First-principles data

| formula | case | theory | remark | result |
|---|---|---|---|---|
| bond cleavage in adsorbed CH$_{3}$CH$_{2}$CH$_{2}$ yielding CH$_{3}$CH$_{2}$CH* + H* on the Mo/Si termination of tetragonal MoSi$_{2}$(110) | - | rev-vdW-DF2 | - | breaking C-H bond distance at the TS 1.75 angstrom; rigid-slab imaginary frequency at the first-order saddle point, given as a positive number 750 cm-1; Q$_{ads}$^TS (Bader, net) -0.98 e; zero-point vibrational energy correction to the forward reaction barrier -0.17 eV |
| the reaction CH3C(CH2)NC(CH2)NC(CH3)CH3* → CH3C(CH2)NC(CH2)NC(CH2)CH3* + H* on Al/Cu-terminated η2-CuAl(001) (axes b < c < a) | - | rev-vdW-DF2 | - | breaking C-H bond distance at the TS 1.57 angstrom; rigid-slab imaginary frequency at the first-order saddle point, given as a positive number 956 cm-1; Q$_{ads}$^TS (Bader, net) -1.99 e; zero-point vibrational energy correction to the forward reaction barrier -0.18 eV |
| splitting of surface-bound Rh(CH$_{2}$CHCH$_{2}$)(CO)$_{2}$ into surface-bound Rh(CH$_{2}$CHCH)(CO)$_{2}$ and H on the Al/Rh-terminated (110) face of RhAl already carrying 2.0 CH$_{2}$CHCH$_{2}$ adsorbates per square nanometer | 1.01 nm² of surface per periodic cell | rev-vdW-DF2 | - | breaking C-H bond distance at the TS 1.64 angstrom; rigid-slab imaginary frequency at the first-order saddle point, given as a positive number 781 cm-1; Q$_{ads}$^TS (Bader, net) -1.14 e; zero-point vibrational energy correction to the forward reaction barrier -0.18 eV |
| elementary step CH$_{3}$CH$_{2}$CH$_{2}$* → CH$_{3}$CHCH$_{2}$* + H* at the Al/Ru-terminated (110) surface of RuAl | - | rev-vdW-DF2 | - | breaking C-H bond distance at the TS 1.51 angstrom; rigid-slab imaginary frequency at the first-order saddle point, given as a positive number 741 cm-1; Q$_{ads}$^TS (Bader, net) -0.39 e; zero-point vibrational energy correction to the forward reaction barrier -0.09 eV |
| bond-breaking step HCHO* → HCO* + hydrogen adatom on iridium (111) with a preadsorbed CO density of 7.8 nm⁻² | 1.03 nm² of surface per periodic cell | rev-vdW-DF2 | the layer rearranges into a higher form than its reference, and a lower one may exist; the saddle is mainly another motion than the bond's breaking | breaking C-H bond distance at the TS 1.17 angstrom; rigid-slab imaginary frequency at the first-order saddle point, given as a positive number 154 cm-1; Q$_{ads}$^TS (Bader, net) -0.39 e; zero-point vibrational energy correction to the forward reaction barrier -0.06 eV |
| bond-breaking step HCOOH* → COOH* + hydrogen adatom on ruthenium (0001) with a preadsorbed CH$_{2}$CHCHCH$_{2}$ density of 2.0 nm⁻² | 1.02 nm² of surface per periodic cell | rev-vdW-DF2 | - | breaking C-H bond distance at the TS 1.43 angstrom; rigid-slab imaginary frequency at the first-order saddle point, given as a positive number 537 cm-1; Q$_{ads}$^TS (Bader, net) -0.64 e; zero-point vibrational energy correction to the forward reaction barrier -0.12 eV |
| CH$_{2}$CHCO(a) → CHCHCO(a) + H(a) on the Ni(111) facet | - | rev-vdW-DF2 | - | breaking C-H bond distance at the TS 1.67 angstrom; rigid-slab imaginary frequency at the first-order saddle point, given as a positive number 834 cm-1; Q$_{ads}$^TS (Bader, net) -0.78 e; zero-point vibrational energy correction to the forward reaction barrier -0.13 eV |
| *CH$_{2}$OH → *CHOH + *H on Ni$_{2}$Al$_{3}$(10-11) (Al-terminated) | - | rev-vdW-DF2 | - | breaking C-H bond distance at the TS 2.20 angstrom; rigid-slab imaginary frequency at the first-order saddle point, given as a positive number 253 cm-1; Q$_{ads}$^TS (Bader, net) -1.08 e; zero-point vibrational energy correction to the forward reaction barrier -0.17 eV |
| the reaction cyclo[C(CCH3)CHCHCHCH]* → cyclo[C(CCH2)CHCHCHCH]* + H* on Co/Si-terminated CoSi2(110) | - | rev-vdW-DF2 | - | breaking C-H bond distance at the TS 1.59 angstrom; rigid-slab imaginary frequency at the first-order saddle point, given as a positive number 811 cm-1; Q$_{ads}$^TS (Bader, net) -2.00 e; zero-point vibrational energy correction to the forward reaction barrier -0.07 eV |
| *CH$_{3}$CC → *CH$_{2}$CC + *H on Mo$_{5}$Si$_{3}$(110) (Si-terminated) | - | rev-vdW-DF2 | the barrier may be too low, as DFT didn't follow the whole path | breaking C-H bond distance at the TS 1.62 angstrom; rigid-slab imaginary frequency at the first-order saddle point, given as a positive number 556 cm-1; Q$_{ads}$^TS (Bader, net) -1.67 e; zero-point vibrational energy correction to the forward reaction barrier -0.12 eV |
| the reaction Cu(hfac)(cod)* → Cu(cyclo[CH2CH2CHCHCH2CHCHCH])(hfac)* + H* on Al/Cu-terminated θ-CuAl2(101) | cod: 1,5-cyclooctadiene, hfac: hexafluoroacetylacetonate | rev-vdW-DF2 | it probably has a faster way to split; further bonds break past the saddle | breaking C-H bond distance at the TS 1.61 angstrom; rigid-slab imaginary frequency at the first-order saddle point, given as a positive number 1011 cm-1; Q$_{ads}$^TS (Bader, net) -2.27 e; zero-point vibrational energy correction to the forward reaction barrier -0.22 eV |
| reaction Rh(EtCp)(chd)* → Rh(cyclo[C(CHCH3)CHCHCHCH])(chd)* + H* on Rh(211) precovered with 7.9 NH per nm² | 1.78 nm² cell, chd: 1,3-cyclohexadiene | rev-vdW-DF2 | - | breaking C-H bond distance at the TS 1.60 angstrom; rigid-slab imaginary frequency at the first-order saddle point, given as a positive number 784 cm-1; Q$_{ads}$^TS (Bader, net) -0.07 e; zero-point vibrational energy correction to the forward reaction barrier -0.12 eV |
| reaction Ti(CH3)2Cp2* → Ti(cyclo[CCHCHCHCH])(CH3)2(Cp)* + H* on Si-terminated C54-TiSi2(111) precovered with 2.8 (Cp) per nm² | 1.82 nm² of surface per periodic cell | rev-vdW-DF2 | the surface itself rearranges | breaking C-H bond distance at the TS 1.41 angstrom; rigid-slab imaginary frequency at the first-order saddle point, given as a positive number 670 cm-1; Q$_{ads}$^TS (Bader, net) -1.02 e; zero-point vibrational energy correction to the forward reaction barrier -0.12 eV |
| the reaction Mo(C6H6)* → Mo(cyclo[CCHCHCHCHCH])* + H* on Si-terminated Mo3Si(110) precovered with 17.7 Si per nm² | 1.35 nm² cell | rev-vdW-DF2 | the barrier may be far too high, as the path may not begin at the reactant's lowest pose; the surface itself rearranges; the search may have missed a lower arrangement of the layer; the barrier may be too low, as DFT didn't follow the whole path | breaking C-H bond distance at the TS 1.55 angstrom; rigid-slab imaginary frequency at the first-order saddle point, given as a positive number 774 cm-1; Q$_{ads}$^TS (Bader, net) 0.00 e; zero-point vibrational energy correction to the forward reaction barrier -0.18 eV |
| reaction Pt(MeCp)(CH3)3* + O* → Pt(cyclo[C(CH2)CHCHCHCH])(CH3)3* + OH* on Pt(111) | - | rev-vdW-DF2 | - | breaking C-H bond distance at the TS 1.37 angstrom; d(H–O) at the transition state for the incipient bond 1.21 angstrom; rigid-slab imaginary frequency at the first-order saddle point, given as a positive number 1090 cm-1; Q$_{ads}$^TS (Bader, net) -0.26 e; zero-point vibrational energy correction to the forward reaction barrier -0.12 eV |
| the reaction CH3CH(CH3)NCHCH* → CH3CH(CH2)NCHCH* + H* on Ni/Si-terminated NiSi(010) (axes b < a < c) | - | rev-vdW-DF2 | - | breaking C-H bond distance at the TS 1.55 angstrom; rigid-slab imaginary frequency at the first-order saddle point, given as a positive number 731 cm-1; Q$_{ads}$^TS (Bader, net) -1.49 e; zero-point vibrational energy correction to the forward reaction barrier -0.15 eV |